Simulation summary

Ge(100)-(2×1), with one H on each dimer atom, reaction Ge-H* + GaMe3 → Ge-GaMe2* + CH4 (ligand exchange on a hydrogen-ended surface), 1.28 nm² cell
functional: transition-state theory on r²SCAN+rVV10
remark: not checked against measurements
log10 of the gas-surface reaction rate in s⁻¹ per free site at a reactant gas pressure of 1 Torr and 100 °C: -5.4
log10 of the gas-surface reaction rate in s⁻¹ per free site at a reactant gas pressure of 1 Torr and 200 °C: -4.3
log10 of the gas-surface reaction rate in s⁻¹ per free site at a reactant gas pressure of 1 Torr and 300 °C: -3.5
log10 of the gas-surface reaction rate in s⁻¹ per free site at a reactant gas pressure of 1 Torr and 400 °C: -2.9
log10 k_ads→TS (k in s⁻¹) at 100 °C: 0.8
log10 k_ads→TS (k in s⁻¹) at 200 °C: 3.3